GaAlTe2 [P-6m2] by HSE06+D3 => lattice constant a 4.074 Å, lattice constant c 17.41 Å, density 4.669 g/cm³, mean distance to the nearest neighbour 2.584 Å